DFT results

When ScCo2NiC [P4/mmm] is calculated with r²SCAN, the density of states N(E) averaged over approximately EF ± 0.4 eV is 0.631 states/eV per atom.
We ran GGA-PBEsol on MgSc5Ni6 [Immm] and found that its volume per atom is 15.0 Å³ per atom.
We ran SOGGA on SrCa2ZnN [Pmmm] and found that its density of states N(E) averaged over approximately EF ± 0.4 eV is 0.709 states/eV per atom.
We ran GGA-PBEsol on Pt5Zn4Ga [P4/mmm] and found that its calculated band gap is 0.00 eV.
When Mo_Ta (site 2 of 2) in SrTa4O11 [P6_322] (1 in every 8 substituted) is calculated with GGA-PBEsol, the ΔE_sub is 3.82 eV.
When La4CoCl5 [C2/m] is calculated with HSE, the calculated width of the largest electronic gap close to EF is 0.579 eV and the calculated E_LUMO − E_HOMO is 0.579 eV.
We ran vdW-DF3-opt1 on a (110) surface slab of HfAuCuIn (ca. 9 Å thick, outermost copper exchanged for silver) and found that its density of states N(E) averaged over approximately EF ± 0.2 eV is 0.473 states/eV per atom.
When a BaPdZn2(11-20) slab [R3m] (6.6 Å thick film) is calculated with r²SCAN, the avg. NN distance rNN is 2.694 Å, the separation of the film's two opposite outermost atomic planes is 5.085 Å and the shortest interatomic distance d_min is 2.485 Å.
When neutral Nb_Al (site 3 of 5) in Nb2MoAl9 [C2/m] (36-site supercell) is calculated with r²SCAN, the density of states N(E) averaged over approximately EF ± 0.4 eV is 0.326 states/eV per atom, the spin polarisation of the electronic states near the Fermi level is 5.90 %, the total magnetic moment per cell is 1.55 μB and the largest on-site spin moment is 0.503 μB.
We ran GGA-PBEsol on In_Zn (site 4 of 7) in ordered Cd0.125Zn0.875S [Pm] (1 in every 14 substituted) and found that its calculated width of the largest electronic gap close to EF is 1.375 eV and its calculated E_LUMO − E_HOMO is 0.000 eV.
We ran GGA-PBEsol on Si_Al in TiRhCuAl [F-43m] (1 in every 8 substituted) and found that its ΔE_sub is 0.06 eV.
When In2Sb2S3Te3 [Pm] is calculated with r2SCAN+D3(BJ), the formation energy is -0.35 eV/atom.
When P substituting for S (site 4 of 8) in Ta2NbWS8 [P3m1] (1 in 32) is calculated with PET-MAD-S 1.6 (machine-learned potential) (remark: doubtful: it includes the strain energy of another functional's geometry), the ΔE_sub is 1.99 eV.
We ran HSE on B_C (site 1 of 2) in Ti5C3P2 [R-3m] (1 in every 12 substituted) and found that its ΔE_sub is 0.93 eV.
We ran SCAN on a neutral Ba vacancy (site 2 of 2) in Ba3Ti2SnO9 [P-3m1] (30-atom cell) and found that its total magnetic moment per cell is 2 μB and its largest on-site spin moment is 0.503 μB.
We ran r²SCAN on P_S in ordered Hf2Se0.5S0.5 [P-6m2] (1 in every 4 substituted) and found that its density of states N(E) averaged over approximately EF ± 0.4 eV is 0.325 states/eV per atom.
We ran vdW-DF3-opt2 on a TlHF2(100) slab [I4/mcm] (14.6 Å thick film) and found that its electron affinity χ is 3.51 eV.
When neutral Vac_Ga (site 3 of 3) in HfRh4Ga3 [P4/mmm] (32-site supercell) is calculated with GGA-PBEsol, the density of states N(E) averaged over approximately EF ± 0.4 eV is 0.292 states/eV per atom.
When a nanosheet of AlAsSiS [P3m1] (3 layers thick) is calculated with MS-PBEl, the electron band mass is 0.73 mₑ.
When a (100) surface slab of MgCdZn4O6 (~13 Å thick ({001} of the parent tetragonal lattice)) is calculated with HSE, the electron affinity χ is 3.88 eV.
When Cu3Ag3Sn2Sb2 [Pm] is calculated with r²SCAN (remark: doubtful: the cell and its end members may not have kept one structure), the E_mix (ref. Ag3SnSb and Cu3SnSb, both P21/m) is 18.70 meV/atom.
When a MoCoNi2Si5(100) slab [Imm2] (5.7 Å thick film) is calculated with DFT-LDA, the density of states N(E) averaged over approximately EF ± 0.2 eV is 0.477 states/eV per atom.
We ran HSE06+D3(BJ) on Ta3Te2Se4 [Cm] and found that its volume per atom is 21.7 Å³ per atom.
We ran GGA-PBEsol on Sn_Mg in BaCa4Mg [P4/mmm] (1 in every 4 substituted) and found that its ΔE_sub is -1.54 eV.